Calculated properties

monoclinic hafnium(IV) oxide (space group P2_1/c), Sr dopant on a Hf site neighboring a Ti dopant on a Hf site (Sr_{Hf}–Ti_{Hf}), charge -1, spin 1/2, about C1 symmetry, nucleus: O with 3 Hf at 2.05 to 2.12 Å, 2.68 Å from the atom with the most spin; DD-PBE0 on HSE06 geometries (remark: this charge is never the stable one; the sign means little, as η is near 1); electric quadrupole interaction constant eQV_zz/h of O-17 0.65 MHz
monoclinic zirconium(IV) oxide (space group P2_1/c), Al dopant on a Zr site neighboring a N dopant on an O site (Al_{Zr}–N_{O}), charge +1, spin 1/2, on the O site with 3 Zr at a mean 2.09 Å, about C1 symmetry, nucleus: O with 1 N at 1.39 Å and 3 Zr at 2.16 to 2.37 Å, 1.39 Å from the atom with the most spin; r²SCAN on HSE06 geometries (remark: this charge is never the stable one); electric quadrupole interaction constant eQV_zz/h of O-17 -10.8 MHz; local spin population from Voronoi analysis 0.134 electrons
alpha-aluminum(III) oxide, vanadium dopant on an Al site, charge +1, spin 1/2, about C1 symmetry, nucleus: O with 3 Al at 1.87 to 2.01 Å and 1 V at 1.88 Å, 1.88 Å from the atom with the most spin; r²SCAN on HSE06 geometries; electric quadrupole interaction constant eQV_zz/h of O-17 -1.79 MHz; local spin population from Voronoi analysis 0.022 electrons